Calculated properties

Zn2SnO4 (P4122) with Ti on 12.5% of the Sn sites (1.5×10²¹ cm⁻³), periodic array of neutral dopants, at the undoped r2SCAN lattice, no spin-orbit coupling | LAK on r²SCAN geometries (remark: not checked against measurements) | dopant-induced VB edge shift (host-core reference) -0.004 eV | Bloch spectral weight of the VB edge 98 % | VBM weight on Ti 0.2 % | conduction-band shift ΔEc relative to the undoped crystal, aligned at the host cores 0.157 eV | spectral weight retained by the conduction band edge 95 % | titanium character of the conduction band edge 0.7 %
amorphous In-Zn-O with In:Zn = 1:3, O atom (bonded to 2 In and 2 Zn; 3.19 Å from the defect) at an O vacancy with one H 3.5 Å away (charge -1; as H on metal; the missing O was bonded to 1 In and 3 Zn; the metals nearest to the vacant site are Zn at 1.5 Å, Zn at 2.0 Å, Zn at 2.1 Å, In at 2.1 Å and In at 3.5 Å) | LAK on r²SCAN geometries (remark: such values missed their lab check; a learned potential made the glass; it may ionize in a larger cell; metals trap two of the electrons, and in HSE06 such forms are almost never as stable as charge +1) | C_Q(¹⁷O) 2.77 MHz
pristine (-111) facet of m-HfO2, S atom (in ClOS; bonded to O and Cl, and to O of the surface) of reacted SOCl2 (split into ClOS (on Hf and O) and Cl (on Hf)), coverage = 0.76/nm2 | r²SCAN on r²SCAN+rVV10 geometries (remark: other products may be lower; less sure, as electrons probably drifted into a level that the hole pulls down) | Bader atomic charge q(S) in the core-hole final state, hole charge counted 1.79 e | extra electrons in the adsorbate's Bader volumes with the core hole relative to the ground state (overestimate of charge transfer) 0.77
ClF3 adsorbed on Si0.5Ge0.5(100)-(2×1), with one Cl on each dimer atom, coverage 0.82 per nm², reacted: split into Cl (on Si) and 3 × F (on Si), 3 Cl-F bonds opened | rev-vdW-DF2//r²SCAN+rVV10 (remark: not checked against measurements; one random arrangement of the alloy; other products may be lower) | energy change on reactive adsorption of the gas-phase molecule (negative if exothermic) -9.76 eV
F-terminated Si(110) (one F per surface Si atom), etch step (*Si)(*SiF)2SiF + NH3(g) → (*Si)(*SiF)2Si(NH2) + HF(g) (NH3 replacing F), periodic slab with a lateral area of 1.25 nm² | transition-state theory on HSE06-D3(BJ)//r²SCAN+rVV10 (remark: r2SCAN+rVV10 missed its lab check on barriers; the products lie above the transition state) | log10 of the reaction rate per free site in s⁻¹ from the gas phase at 1 Torr and 25 °C -5.4 | log10 of the reaction rate per free site in s⁻¹ from the gas phase at 1 Torr and 250 °C -2.3 | log10 of the reaction rate per free site in s⁻¹ from the gas phase at 1 Torr and 600 °C -0.5 | log10 k (k in s⁻¹, reaction from the adsorbed state, 25 °C) -4.3 | log10 k (k in s⁻¹, reaction from the adsorbed state, 250 °C) 2.9 | log10 k (k in s⁻¹, reaction from the adsorbed state, 600 °C) 6.7
amorphous silicon nitride with excess silicon and 13 at.% incorporated H (SiN:H, simulated as Si52N56H16), reaction Si-Si + NH3 → Si-NH2 + H-Si of one molecule with one Si-Si bond, at one 2.37 Å bond picked for a low product, with the attacked Si bonded to 3 N and 1 Si, and the leaving Si to 3 N and 1 Si at angles of 98°, 98° and 117° to the bond, with the molecule beside it, before it reacts | r²SCAN+rVV10 (remark: the glass is a bond-switching model; other bonds change too) | partial charge of the attacked silicon from Bader analysis 2.33 e | net Bader charge on the departing Si 2.21 e | Bader charge on the N atom of the molecule -1.41 e | Bader charge of the transferred hydrogen 0.48 e
H-terminated Ge(111) (one H per surface Ge atom), etch step (*Ge)SiCl3 → *GeCl + SiCl2(g) (SiCl2 leaving), periodic slab with a lateral area of 1.25 nm² | r²SCAN+rVV10 (remark: this method missed its lab check on desorption) | ΔE for the reaction giving separated products 2.32 eV
Hf(NMe2)4 adsorbed on a free monolayer of MoSe2, molecular adsorption, coverage 0.66 nm⁻² | r²SCAN+rVV10 (remark: not checked against measurements) | adsorption energy (negative if bound) -0.72 eV
F diffusion into the Si-terminated PtSi(011) surface, axis order b < a < c, weakest-bound atom of the adsorbed F layer, 5.1 nm⁻² or 4 per cell, with the others on the surface, most stable site (depth ≤ 2.37 Å) to most stable site (depth 2.37–4.73 Å) | r²SCAN+rVV10 on rescaled rev-vdW-DF2 geometries (remark: not checked against measurements) | overall energy barrier without zero-point correction 2.07 eV
single nickel adatom at an A-type step, with its square microfacet, on Hf(0001) | transition-state theory on r²SCAN+rVV10 with PBEsol's prefactor (remark: this method missed its lab check on barriers; the slab's magnetism may be an artefact; the prefactor is assumed, and may be tenfold off) | per-path rate constant for interlayer exchange down the step at 25 °C 0.13 s⁻¹ | per-path rate constant for interlayer exchange down the step at 100 °C 65 s⁻¹ | per-path rate constant for interlayer exchange down the step at 250 °C 75000 s⁻¹ | per-path rate constant for interlayer exchange down the step at 400 °C 3.7e+06 s⁻¹
α-cristobalite SiO2(101) with 4.9 single silanols per nm², C atom (in C10H10LaO3; bonded to H and 2 C; C-C 1.38 to 1.49 Å) of the adsorbed product of the step O-La(C5H5)2* + O3 → O-La(C5H5)(C5H5O3)* (earlier: LaCp3 binds at O-H and loses Cp as CpH), coverage 0.61 per nm² | r²SCAN ΔSCF on r²SCAN+rVV10 geometries (remark: not checked against measurements; the product may have lower forms) | initial-state part of the C 1s shift (relative to C bonded to H, 2 C and La in gaseous LaCp3) -0.28 eV
amorphous phase of In-Ga-Zn-O with 3:2:1 cation stoichiometry, In atom (bonded to 5 O and 1 H; to 6 O without the defect; 1.95 Å from the defect) at an O vacancy holding two H (charge 0; as two H on metals; the missing O was bonded to 1 In and 2 Ga; nearest metals Ga at 2.1 Å, In at 2.1 Å, Ga at 2.4 Å, Ga at 3.2 Å and In at 3.7 Å) | DFT (r2SCAN) (remark: not checked against measurements; a learned potential made the glass; with the core hole its sign may differ) | initial-state In 1s core-level shift (CLS) from the mean In binding energy in the defect-free film 0.77 eV | initial-state In 1s core-level binding energy shift relative to the same atom in the defect-free structure 0.43 eV
P interfacial diffusion along the coincidence boundary between Rh(111) and 3C-SiC(111) terminated by Si, 4:3 surface unit cells, twist angle 30°, in-plane strain in SiC of 0.7% and 0.7% | DFT (r2SCAN) (remark: this method missed its lab check; an idealized interface) | excess energy of P on a substitutional site over the most favorable P configuration there 0.00 eV | substitutional phosphorus–rhodium vacancy pair energy relative to the most stable phosphorus state there 1.09 eV | relative stability of the P interstitial/interstitialcy (energy above the lowest-energy P state there) 0.85 eV
Si3H8* → SiH3SiHSiH3* + H* reaction on dmap-precovered (1.9 dmap/nm²) NiSi(111) with Ni/Si termination, 1.54 nm² cell, dmap: 1-dimethylamino-2-propoxide | RPBE//rev-vdW-DF2 (remark: not checked against measurements; an adsorbed state may be short-lived; it may split as it lands; the layer rearranges into a lower form than its reference; the layer has a lower arrangement that the search missed) | reaction energy with each species adsorbed separately -0.65 eV
hexagonal La2O3 (space group P-3m1), Sc on La's site, charge -1, spin 1/2, about Cs symmetry, nucleus: La with 7 O at 2.33 to 2.77 Å, 6.73 Å from the atom with the most spin, mean of 2 alike | hybrid DFT (HSE06) (remark: the cell is far too small for this state) | N↑ − N↓ in the atom's Voronoi cell 0.004 electrons | Nd↑ − Nd↓ in the atom's PAW sphere 0.002 electrons | f-orbital spin population in the atom's PAW sphere 0.001 electrons
lone cadmium atom on a free-standing one-layer 1T-SnS2 membrane with two S vacancies, one in each face and as near each other as possible, where the adatom comes to rest | r²SCAN+rVV10 (remark: this method missed its lab check) | distance from the sheet's mid-plane 1.81 angstrom
Ca at the Mo(001)/TiN(001) coincidence interface, one impurity atom per 0.79 nm², near-coincidence match of 8:9 surface cells, in-plane rotation 45°, misfit accommodated by straining TiN -0.7% and -0.7% | DFT (r2SCAN) (remark: this method missed its lab check; an idealized interface, with no sites tried inside the TiN) | Δ(2γ_int) per solute atom in the Rice-Wang model, solute on the TiN fracture surface (negative = embrittling) 0.50 eV | change in Griffith work of interfacial separation due to the solute, per unit area, solute on the TiN free surface after cleavage 0.10 J/m2
reaction cyclo[CH2CH2CH2CH2CH]* → cyclo[CH2CH2CH2CHCH]* + H* on Al-terminated NiAl(100) | optB88-vdW//rev-vdW-DF2 (remark: not checked against measurements) | reaction energy with each species adsorbed separately -0.53 eV
GaN(10-10), with one NH2 on each top Ga and one H on each top N, band of the free N-H stretch of hydrogen-bonded NH2 bonded to Ga (one mode per cell) at the reacting site after the step N-H* + HfCl4 → N-HfCl3* + HCl, 1.0 nm² cell | r²SCAN+rVV10 (remark: the product may have lower forms) | mean internuclear distance r of the bonds taking part in the stretch 1.015 angstrom | bond-parallel Cartesian force constant k∥ between the two bonded atoms 40.7 eV/Å²
gaseous Zn(acac), name: (acetylacetonato)zinc | binary-encounter-Bethe (BEB) theory on G0W0 levels//ωB97X-D3(BJ) (remark: not checked against measurements) | position of the maximum in the electron ionisation cross-section 84 eV
F/W(211) (single adatom) | transition-state theory on RPBE with PBEsol's prefactor (remark: the same calculation in r2SCAN+rVV10 missed its lab check on barriers) | per-path rate constant for hopping in the lowest-barrier direction at 25 °C 1.6e+09 s⁻¹ | per-path rate constant for hopping in the lowest-barrier direction at 100 °C 8.7e+09 s⁻¹ | per-path rate constant for hopping in the lowest-barrier direction at 250 °C 5.9e+10 s⁻¹ | per-path rate constant for hopping in the lowest-barrier direction at 400 °C 1.7e+11 s⁻¹
step BH3* + I* → BH2* + HI* on Mo(321) with a preadsorbed I coverage of 6.3 nm⁻², simulation cell of 1.11 nm² in the surface plane | RPBE//rev-vdW-DF2 (remark: the barrier may be too high, as the path starts above the reactants' lowest state; the layer rearranges into a higher form than its reference, and a lower one may exist) | activation energy Ea (reference: reactants adsorbed separately) 2.27 eV | change in transition-state energy from the clean surface, with both energies relative to the gas 1.52 eV
InAlP2 (space group P-4m2) with 12.5% of the Al atoms replaced by Cd (1.4×10²¹ cm⁻³), chemically ordered alloy, periodic neutral impurities, r2SCAN lattice of the undoped host, spin-orbit coupling neglected | TASK on r²SCAN geometries (remark: the same calculation in HSE06 missed its lab check; the band edge that is followed isn't the host's outermost in this method) | calculated band gap change of the undoped host at the same hole concentration in a jellium background 0.064 eV
single iron adatom at an A-type step, with its square microfacet, on Ag(111) | transition-state theory on RPBE with r²SCAN+rVV10's prefactor (remark: the same calculation in r2SCAN+rVV10 missed its lab check on barriers; the prefactor is assumed, and may be tenfold off) | per-path rate constant for interlayer exchange down the step at 25 °C 3.9e+09 s⁻¹ | per-path rate constant for interlayer exchange down the step at 100 °C 1.4e+10 s⁻¹ | per-path rate constant for interlayer exchange down the step at 250 °C 5.8e+10 s⁻¹
monoclinic zirconia, F_O–Sr_Zr pair, charge 0, spin 1/2, on the O site with 3 Zr at a mean 2.09 Å, about C1 symmetry, nucleus: Zr with 7 O at 2.05 to 2.25 Å, 3.12 Å from the atom with the most spin | hybrid DFT (HSE06) (remark: this charge is never the stable one; the isotropic part is numerically unsure by about 3 MHz; the isotropic part lacks core polarization) | A(⁹¹Zr) principal value (smallest in magnitude) 4.00 MHz | ⁹¹Zr principal hyperfine coupling constant of intermediate magnitude 4.05 MHz | A(⁹¹Zr) principal value (largest in magnitude) 4.52 MHz
periclase (magnesium oxide), Cd_Mg, N↑ − N↓ equivalent to 1 μB at q = +1 and 0 μB at q = 0 | hybrid DFT (HSE06) (remark: from an extrapolated curve; such values missed their lab check) | reorganisation energy λ for q = +1, starting at the q = 0 equilibrium geometry 0.77 eV | mean number of phonons emitted (Huang–Rhys factor) on relaxing in charge state +1 from the charge 0 geometry 11
the gas-phase protolysis RuF5 + HI → RuF4I + HF | r²SCAN-D4//ωB97X-D3(BJ) (remark: the same calculation in ωB97M-V missed its lab check on transition metals' reaction enthalpies) | ΔrH(298 K) -103.5 kJ mol⁻¹
amorphous phase of In-Ga-Zn-O with 2:1:3 cation stoichiometry, In atom (with a share of the trapped electrons; neighbours O at 2.13, 2.29, 2.34, 2.56 and 2.57 Å; nearest metal Zn at 2.61 Å; 2.85 Å from the defect) at interstitial H (charge -1; as a hydroxyl; nearest metals Zn at 2.5 Å, Zn at 2.6 Å, Zn at 2.6 Å, Ga at 2.7 Å and In at 2.7 Å) | HSE06 on r²SCAN geometries (remark: such values missed their lab check, which had only other elements; a learned potential made the glass; it may ionize in a larger cell; metals trap two of the electrons, and in HSE06 such forms are almost never as stable as charge +1) | ¹¹⁵In NMR quadrupolar coupling parameter C_Q -336 MHz | quadrupolar asymmetry parameter ηQ 0.41
wurtzite zinc oxide, Ag_Zn–Mg_Zn pair, charge 0, spin 1/2, about C1 symmetry, nucleus: O with 3 Zn at 1.95 to 1.96 Å and 1 Ag at 2.23 Å, 2.23 Å from the atom with the most spin | hybrid DFT (HSE06) | isotropic ¹⁷O HFCC -29.9 MHz | uniaxial hyperfine constant b of the oxygen-17 nucleus (A∥ = a + 2b) -22.1 MHz | ¹⁷O quadrupole coupling constant -1.80 MHz | electric field gradient asymmetry parameter 0.45 | N↑ − N↓ in the atom's Voronoi cell 0.129 electrons | s contribution to the site's PAW-sphere spin magnetisation 0.005 electrons
AlN(10-10) with 1 ML OH atop surface Al and 1 ML H atop surface N (one per site), band of the O-H stretch of OH bonded to Al (one mode per cell) at the reacting site after the step O-H* + MoO2Cl2 → O-MoO2Cl* + HCl, lateral cell size 0.9 nm² | r²SCAN+rVV10 (remark: the product may have lower forms) | harmonic wavenumber 3829 cm⁻¹ | anharmonic wavenumber estimated from a Morse potential 3642 cm⁻¹ | harmonic band position after H → D exchange 2789 cm⁻¹
Hhfac adsorbed on Ir(100), Hhfac: hexafluoroacetylacetone (enol) | r²SCAN+rVV10//rev-vdW-DF2 (remark: the same calculation in rev-vdW-DF2 missed its lab check) | adsorption energy E_ads (negative = bound) -3.06 eV | ΔE_form (ref. H2O(g), CH4(g), HF(g), H2(g)) 7.50 eV
amorphous phase of In-Ga-Zn-O with 1:2:1 cation stoichiometry, O atom (neighbours Ga at 1.81 Å (which has 4 O), Ga at 1.86 Å (4 O), In at 2.21 Å (4 O); 2.58 Å from the defect) at an O vacancy holding two H (charge 0; as two H on metals; the missing O was bonded to 1 In, 1 Ga and 1 Zn; nearest metals Zn at 1.8 Å, Ga at 2.1 Å, In at 2.6 Å, Ga at 3.1 Å and Ga at 3.2 Å) | DFT (r2SCAN) (remark: not checked against measurements; a learned potential made the glass; with the core hole its sign may differ) | initial-state O 1s core-level shift (CLS) from the mean O binding energy in the defect-free film -0.04 eV | initial-state O 1s core-level binding energy shift relative to the same atom in the defect-free structure -0.65 eV